complexation reaction [Fe(H₂O)₆]³⁺ + C₆H₁₈N₄ = [Fe(C₆H₁₉N₄)(OH)(H₂O)₂]³⁺ + 3 H₂O in water, ligand, in any protonation state: triethylenetetramine by PBE0-D3(BJ)/SMD//B3LYP-D4 with 12 explicit outer waters (remark: the same calculation in ωB97M-V/SMD missed its lab check; the method's mean absolute error on like measurements is 3.3 log units) => log10 of the complex formation constant at 25 °C 23.1
substitution of H₂O in [Fe(H₂O)₆]²⁺ by I⁻ to give [FeI(H₂O)₅]⁺ in water by ωB97M-V/C-PCM//B3LYP-D4 with no outer waters (remark: the same calculation in ωB97M-V/SMD missed its lab check) => log10 of the complex formation constant at 25 °C 2.8
aqueous complexation of [Bi(C₆H₄O₂)(H₂O)₃]⁺ by C₆H₄O₂²⁻ yielding [Bi(C₆H₄O₂)₂(H₂O)]⁻ + 2 H₂O, ligand, in any protonation state: catecholate by r²SCAN-D4/SMD//B3LYP-D4 with 12 explicit outer waters (remark: the same calculation in ωB97M-V/SMD missed its lab check; the method's mean absolute error on like measurements is 2.9 log units) => log10 of the complex formation constant at 25 °C 13.1
the aqueous equilibrium [Sn(SO4)(H2O)3] + SO4²⁻ ⇌ [Sn(SO4)2]²⁻ + 3 H2O, ligand, in any protonation state: sulfate by LC-ωPBE-D3(BJ)/SMD//B3LYP-D4 with no outer waters (remark: the same calculation in ωB97M-V/SMD missed its lab check; the method's mean absolute error on like measurements is 10.4 log units) => log10 of the complex formation constant at 25 °C 10.1
the aqueous equilibrium [Sn(C2O4)(H2O)2] + C2O4²⁻ ⇌ [Sn(C2O4)2]²⁻ + 2 H2O, ligand, in any protonation state: oxalate by PBE0-D3(BJ)/SMD//B3LYP-D4 with no outer waters (remark: the same calculation in ωB97M-V/SMD missed its lab check; the method's mean absolute error on like measurements is 10.0 log units) => log10 of the complex formation constant at 25 °C 12.2
the aqueous equilibrium [Ce(H2O)8]³⁺ + C9H6NO⁻ ⇌ [Ce(C9H6NO)(H2O)6]²⁺ + 2 H2O, ligand, in any protonation state: 8-hydroxyquinolinate by ωB97M-V/SMD//B3LYP-D4 with 12 explicit outer waters (remark: this method missed its lab check; the method's mean absolute error on like measurements is 2.5 log units) => log10 of the complex formation constant at 25 °C 8.0, ΔrG° at 25 °C -45.9 kJ mol⁻¹
the aqueous equilibrium [Pb(H2O)6]²⁺ + Br⁻ ⇌ [PbBr(H2O)4]⁺ + 2 H2O by PBE0-D3(BJ)/SMD//B3LYP-D4 with 12 explicit outer waters (remark: the same calculation in ωB97M-V/SMD missed its lab check; the method's mean absolute error on like measurements is 3.3 log units) => log10 of the complex formation constant at 25 °C 1.1
binding of C₆H₅O₇³⁻ to [V(H₂O)₆]³⁺ in water to give [V(C₆H₅O₇)(H₂O)₃] and 3 H₂O, ligand, in any protonation state: citrate by r²SCAN-D4/SMD//B3LYP-D4 with 12 explicit outer waters (remark: the same calculation in ωB97M-V/SMD missed its lab check; the method's mean absolute error on like measurements is 2.9 log units) => log10 of the complex formation constant at 25 °C 18.1
the aqueous equilibrium [Cu(C2H3O2)2(H2O)3] + C2H3O2⁻ ⇌ [Cu(C2H3O2)3(H2O)2]⁻ + H2O, ligand, in any protonation state: acetate by r²SCAN-D4/SMD//B3LYP-D4 with no outer waters (remark: the same calculation in ωB97M-V/SMD missed its lab check; the method's mean absolute error on like measurements is 10.1 log units) => log10 of the complex formation constant at 25 °C 4.8
the aqueous equilibrium [Ru(C2O4)2(H2O)2]⁻ + C2O4²⁻ ⇌ [Ru(C2O4)3]³⁻ + 2 H2O, ligand, in any protonation state: oxalate by ωB97M-V/C-PCM//B3LYP-D4 with no outer waters (remark: the same calculation in ωB97M-V/SMD missed its lab check) => log10 of the complex formation constant at 25 °C 19.7
aqueous-phase conversion of [Mn(H₂O)₆]³⁺ to [Mn(H₂PO₄)(OH)(H₂O)₄]⁺ by uptake of HPO₄²⁻ and loss of H₂O, ligand, in any protonation state: phosphate by LC-ωPBE-D3(BJ)/SMD//B3LYP-D4 with no outer waters (remark: the same calculation in ωB97M-V/SMD missed its lab check; the method's mean absolute error on like measurements is 10.4 log units) => log10 of the complex formation constant at 25 °C 34.3
the aqueous equilibrium [Au(H2O)2]⁺ + Br⁻ ⇌ [AuBr(H2O)] + H2O by ωB97M-V/C-PCM//B3LYP-D4 with no outer waters (remark: the same calculation in ωB97M-V/SMD missed its lab check) => log10 of the complex formation constant at 25 °C 17.3
conversion of aqueous [Co(CH₂N₅)(H₂O)₅]²⁺ to [Co(CH₂N₅)(CH₃N₅)(OH)(H₂O)₃]⁺ by uptake of CH₂N₅⁻ and loss of H₂O, ligand, in any protonation state: 5-aminotetrazolate by r²SCAN-D4/SMD//B3LYP-D4 with 12 explicit outer waters (remark: the same calculation in ωB97M-V/SMD missed its lab check; the method's mean absolute error on like measurements is 2.9 log units; a ligand is largely a radical, so the oxidation state is only formal) => log10 of the complex formation constant at 25 °C 16.0
the aqueous equilibrium [Cu(C2H8N2)2(H2O)]²⁺ + C2H8N2 ⇌ [Cu(C2H8N2)3]²⁺ + H2O, ligand, in any protonation state: ethylenediamine by ωB97M-V/SMD//B3LYP-D4 with 12 explicit outer waters (remark: this method missed its lab check; the method's mean absolute error on like measurements is 2.5 log units; a structure keeps a stray imaginary mode) => log10 of the complex formation constant at 25 °C 0.9, ΔrG° at 25 °C -4.9 kJ mol⁻¹
reaction of [Ni(C₅H₇O₂)(H₂O)₄]⁺ with C₅H₇O₂⁻ in water yielding dissolved [Ni(C₅H₇O₂)₂(H₂O)₂] plus 2 H₂O, ligand, in any protonation state: acetylacetonate by PBE0-D3(BJ)/SMD//B3LYP-D4 with no outer waters (remark: the same calculation in ωB97M-V/SMD missed its lab check; the method's mean absolute error on like measurements is 10.0 log units) => log10 of the complex formation constant at 25 °C 11.4
the aqueous equilibrium [VO(H2O)5]²⁺ + C6H5O7³⁻ ⇌ [VO(C6H5O7)(H2O)2]⁻ + 3 H2O, ligand, in any protonation state: citrate by r²SCAN-D4/SMD//B3LYP-D4 with no outer waters (remark: the same calculation in ωB97M-V/SMD missed its lab check; the method's mean absolute error on like measurements is 10.1 log units) => log10 of the complex formation constant at 25 °C 32.2